Simulation summary

ZrCl₄ on the silanol-free α-quartz SiO₂(0001) surface terminated by Si–O–Si bridges (0.70 intact molecules per nm²) was studied in r²SCAN+rVV10, where its surface distortion energy equals 0.01 eV, its E(adsorbate in adsorbed geometry) − E(relaxed free adsorbate) equals 0.01 eV, its adsorbate-surface interaction energy E_int at the adsorbed geometry equals -0.42 eV, its change in nonlocal dispersion energy on adsorption equals -0.29 eV, its ΔE_ZPE on adsorption equals 0.01 eV and its largest harmonic wavenumber of the adsorbed species equals 423 cm⁻¹.

Within HSE06//r²SCAN+rVV10, the reaction N(surface) + 3 HCl(g) → 3 Cl(surface) + NH3(g) on initially bare AlN(10-10), after replacing 4.3 N per nm² by 3 Cl each (0.93 nm² cell) (remark: not checked against measurements; a rebuilt layer, which a real surface needn't reach) is found to have a mean ΔE_rxn from zero up to this coverage of -3.20 eV and an average ΔE of reaction over the coverage range from 3.2 per nm² to the present coverage of -1.52 eV.

Within r²SCAN with HSE06 band edges, Pd on a lattice site (Pd_Ge) in Ge (at the chemical-potential limit giving the lowest formation energy, Δμ(Pd) = -0.84 eV, Δμ(Ge) = 0 eV (elemental references)) (remark: an unsure finite-size correction; the defect may not keep this charge in a larger cell; not checked against measurements) is found to have a formation energy (charge -3, Fermi level at VBM) of 4.24 eV.

Within r²SCAN+rVV10, Hf₀.₇₅Zr₀.₂₅O₂ (Pca2₁) (fully relaxed, one Hf₂₄Zr₈O₆₄ SQS, uniform switching through the tetragonal P4_2/nmc structure) (remark: this method missed its lab check; real films switch at far lower fields) is found to have an intrinsic Ec from the steepest slope of the path (forward) of 17.3 MV/cm and an intrinsic coercive field from the maximum slope of the switching path, backward of 17.1 MV/cm.

Within DFT-PBEsol, Si randomly substituted for Ru in RuSi (ruthenium silicide) in Pm3̄m (6.1 defects per 100 lattice sites, i.e. 12% of the Ru sublattice) (remark: many defects may have changed form on relaxing; not fully relaxed) is found to have a density of states at the Fermi level of 0.23 states/(eV atom).

the gas-phase dissociative ionization e⁻ + MoMeCl4 → MoCl4⁺ + CH3 + 2 e⁻ was studied in PBE0-D3(BJ)//ωB97X-D3(BJ) (remark: not checked against measurements), where its thermochemical reaction threshold ΔE(0 K) equals 9.76 eV.

Within PBE0-D3(BJ), the gas-phase reaction CH3CH(CH3)NCHCHNC(CH2)CH3 → CH3C(CH2)NCHCHNH + CH3CHCH2 (remark: not checked against measurements) is found to have an enthalpy change for the reaction at 298 K of 105.0 kJ mol⁻¹ and a reaction entropy change, ΔSr, at 298 K and 1 bar of 182 J/(mol K).

Within DFT (r2SCAN), a Ge-vacancy complex (Va_C–Ge_C) in diamond (C) (charge-state-specific ground-state geometry) is found to have a (1-/0) charge transition level above the VBM of 1.53 eV, a dε(0/-1)/dP, referenced to the VBM of 1 meV/GPa and a d[EC − ε(0/-1)]/dP of 4 meV/GPa.

Substitutional Fe solute on the Nb site at a coherent (112) twin boundary in Nb in Im3̄m (with an in-plane translation away from the ideal structure) was studied in PBEsol on r²SCAN geometries (remark: not checked against measurements; this method finds another magnetic state), where its segregation energy at the site closest to the fault plane (negative = bound) equals 0.115 eV.

A vacancy–Sn defect pair (Va_O–Sn_Hf) in baddeleyite-type HfO₂ (charge +1, spin 1/2, on the O site with 3 Hf at a mean 2.08 Å, about C1 symmetry, nucleus: O with 3 Hf at 2.06 to 2.09 Å, 3.54 Å from the atom with the most spin) was studied in hybrid DFT (HSE06) (remark: this charge is never the stable one), where its ¹⁷O A-tensor eigenvalue of smallest magnitude equals -5.20 MHz, its oxygen-17 hyperfine interaction tensor eigenvalue with the middle absolute value equals -5.23 MHz, its ¹⁷O principal hyperfine coupling constant (largest in magnitude) equals -11.7 MHz and its core-polarization contribution to the ¹⁷O isotropic hyperfine coupling constant equals 1.56 MHz.

Within HSE06 on r²SCAN geometries, an O atom (bonded to 3 In at 2.01 to 2.14 Å) in amorphous In-Ga-Zn-O (In:Ga:Zn = 10:1:1) (pristine, quenched model 4) (remark: such values missed their lab check; a learned potential made the glass) is found to have a C_Q(¹⁷O) of 4.05 MHz.

Within r²SCAN+rVV10//rev-vdW-DF2, the dissociation step H₂(a) → 2 H(a) over Ir(111) with an adlayer of 5.8 CO per nm² (1.03 nm² of surface per periodic cell) (remark: the same calculation in rev-vdW-DF2 missed its lab check on clean surfaces' barriers; the saddle is mainly another motion than the bond's breaking; the clean surface's value is doubtful) is found to have a transition-state energy relative to that on the clean surface, both referenced to the gas phase of 0.02 eV.

SiH₂Cl₂ on the GaN(0001) surface with 3/4 ML OH and 1/4 ML H₂O on the top Ga atoms (coverage 0.95 per nm², reacted: split into SiOH3Cl (with OH from the surface, unbound) and Cl (on Ga), 1 Si-Cl bond opened) was studied in HSE06-D3//r²SCAN+rVV10 (remark: not checked against measurements; the slab has an unscreened polarization field; the surface is metastable, as it has a lower form; other products may be lower), where its reactive adsorption energy from the gas (negative if exothermic) equals -1.22 eV.

The reaction Al(CH3)3(g) → Al(CH3)2* + CH3* (dissociative adsorption) at two neighbouring atoms of a step's edge (bare C and bare C) on otherwise H-passivated 4H-SiC(0001) surface with bilayer-high steps (cell cross-section 2.62 nm² parallel to the surface) was studied in r²SCAN+rVV10 (remark: its electronic state is in doubt), where its TS distance between the Al and C atoms that become bonded equals 3.57 angstrom, its R(C-C) in the transition-state geometry, new bond equals 2.40 angstrom, its TS bond length of the Al–C bond that is cleaved equals 2.05 angstrom and its lower bound on the TS imaginary frequency equals 671 cm⁻¹.

Within LAK on r²SCAN geometries, an O atom (bonded to 1 In, 1 Ga and 2 Zn at 1.87 to 2.32 Å) in amorphous In-Ga-Zn-O (In:Ga:Zn = 1:1:4) (pristine, quenched model 1) (remark: such values missed their lab check; a learned potential made the glass) is found to have a C_Q(¹⁷O) of 1.48 MHz.

Within ωB97M-V/SMD//B3LYP-D4, the breaking of the silicon–oxygen bond of Si(OH)₃-OSiH₃, a cluster mimicking SiO₂, by the F⁻ anion with the NH₄⁺ cation in water (1 M pre-complexed etchant, +3 explicit H2O, associative route) (remark: this method missed its lab check; the change with temperature is unreliable) is found to have a ΔG‡ at 80 °C (maximum rise in G from the reactants or any prior minimum) of 71.3 kJ mol⁻¹ and a decadic logarithm of the Eyring–Polanyi rate per bond in s⁻¹ at 80 °C with the pre-formed etchant complex at 1 mol dm⁻³ of 2.3.

the oxidation of the Si–Si bond in the silicon cluster model Si(OH)₃-SiH₂OH by HO₂⁻ in aqueous solution (alternative path (not the lowest found) via multi-step oxidation, 3 extra explicit waters, 1 M etchant) was studied in DLPNO-CCSD(T)/CBS//B3LYP-D4 plus ωB97M-V/SMD solvation (remark: this method missed its lab check), where its ΔG‡ at 25 °C (maximum rise in G from the reactants or any prior minimum) equals 31.9 kJ mol⁻¹.

Within DD-PBE0 on HSE06 geometries, a Fe interstitial (Feᵢ) in α-Al₂O₃ in R3̄c (charge 0, spin 1, about S6 symmetry, nucleus: Al with 6 O at 1.87 to 2.05 Å and 1 Fe at 2.13 Å, 2.13 Å from the atom with the most spin, mean of 2 alike) (remark: the isotropic part lacks core polarization) is found to have an isotropic hyperfine parameter a for ²⁷Al of -66.9 MHz and a ²⁷Al anisotropic hyperfine constant b (A∥ = a + 2b) of 0.17 MHz.

Within r²SCAN+rVV10//rev-vdW-DF2, the CH₃OH* → CH₃* + OH* reaction on silicon-terminated PtSi(011) (axes b < a < c) (remark: not checked against measurements) is found to have a reaction energy E_rxn, non-interacting separate adsorbates of -2.68 eV.

the gas-phase electron-impact dissociative ionization e + BCl₃(NH₃) → BCl₃⁺ + NH₃ + 2e was studied in ωB97M-V//ωB97X-D3(BJ) (remark: not checked against measurements), where its thermochemical reaction threshold ΔE(0 K) equals 12.40 eV.

the transfer of one hydrogen atom from adsorbed Mo(NH)I₂ to the Mo/N-terminated β-Mo₂N(001) surface to leave adsorbed MoNI₂ was studied in optB88-vdW//rev-vdW-DF2 (remark: the same calculation in rev-vdW-DF2 missed its lab check; the program warned about an electronic state), where its energy barrier for the surface reaction from the adsorbed initial state equals 1.33 eV.

Within ωB97M-V//ωB97X-D3(BJ), the gas-phase dissociation Mg(iPr-amd)⁺ → Mg + iPr-amd⁺ (rearranged) (iPr-amd: N,N'-diisopropylacetamidinato) (remark: not checked against measurements) is found to have a dissociation energy at 0 K of 2.25 eV.

Within RPBE, a single Rh adatom at an A-type step on Rh(111) with Ti in every other edge site (remark: the same calculation in r2SCAN+rVV10 missed its lab check on metal adatoms; the added element's arrangement is assumed) is found to have a ΔE_ads at the bottom of the step, from the free atom (negative for exothermic adsorption) of -4.957 eV.

the reaction of [MoO₂(OH)₂(H₂O)] with C₂H₅NO₂ in water to give [MoO₂(C₂H₄NO₂)(OH)(H₂O)] and H₂O (ligand, in any protonation state: acetohydroxamate) was studied in ωB97M-V/SMD//B3LYP-D4 with 12 explicit outer waters (remark: not checked against measurements, and ωB97M-V/SMD's mean absolute error on binding constants is 1.8 log units), where its common logarithm of the reaction equilibrium constant at 25 °C equals 8.7 and its standard Gibbs free energy of reaction at 25 °C equals -49.4 kJ mol⁻¹.

Within RPBE//rev-vdW-DF2, the surface reaction WBr₅(ads) + Al(ads) → WBr₄(ads) + AlBr(ads) on W(110) (remark: this method puts whole depositions too far uphill) is found to have a reaction energy E_rxn, non-interacting separate adsorbates of -1.07 eV.

the aqueous half-reaction [Co(H2O)6]³⁺ + e⁻ ⇌ [Co(H2O)6]²⁺ was studied in LC-ωPBE-D3(BJ)/SMD//B3LYP-D4 with no outer waters and a literature proton hydration energy (remark: the same calculation in ωB97M-V/SMD missed its lab check; the method's mean absolute error on like measurements is 0.44 V), where its standard reduction potential vs. SHE equals 2.76 V.

Within DFT (r2SCAN), an O atom (bonded to 1 In and 3 Zn; 2.76 Å from the defect) at an O vacancy (charge +2; the missing O was bonded to 1 In, 1 Ga and 2 Zn; nearest metals Zn at 2.0 Å, Zn at 2.3 Å, In at 2.6 Å, Ga at 2.9 Å and Ga at 3.2 Å) in amorphous In-Ga-Zn-O (In:Ga:Zn = 5:1:3) (remark: such values missed their lab check; a learned potential made the glass; includes a lasting rearrangement of the glass) is found to have a C_Q(¹⁷O) of -2.72 MHz and an EFG asymmetry parameter η of 0.09.

Within rev-vdW-DF2, Cp/NiSi(111) (Ni/Si-terminated) (1.54 nm² of surface per periodic cell) (remark: the surface itself rearranges) is found to have an eΦ at an adsorbate coverage of 3.9 per nm² of 3.69 eV and a mean net charge per adsorbate from Bader analysis, coverage 3.9 per nm² of -1.45 e.

Within hybrid DFT (HSE06), a Mn interstitial (Mnᵢ) in Si (charge +1, spin 2, about C3v symmetry, nucleus: Mn with 10 Si at 2.40 to 2.78 Å, part of the defect and with the most spin) (remark: not checked against measurements) is found to have a ⁵⁵Mn quadrupole coupling constant CQ of -46.3 MHz and an EFG asymmetry parameter η of 0.00.

the gas-phase dissociation ZnMe(StBu)⁺ → ZnMe⁺ + StBu was studied in ωB97M-V//ωB97X-D3(BJ) (remark: not checked against measurements), where its dissociation energy at 0 K equals 2.46 eV.

Within r²SCAN+rVV10, Br substituting for Se in free-standing monolayer 1T-HfSe₂ (remark: depends on the cell's size; a lower bound, as the guest's own compounds aren't counted; not checked against measurements) is found to have a formation enthalpy of the neutral defect in the Hf-rich limit, with the Br chemical potential set by solid Br of -2.08 eV and a formation enthalpy of the neutral defect in the Se-rich limit, with the Br chemical potential set by solid Br of 0.13 eV.

the MoF₃⁻ + NH₂ channel of dissociative attachment to MoF₃(NH₂) in the gas phase was studied in ωB97M-V//ωB97X-D3(BJ) (remark: not checked against measurements; a ground state's spin is unsure), where its thermochemical reaction threshold ΔE(0 K) equals 1.68 eV.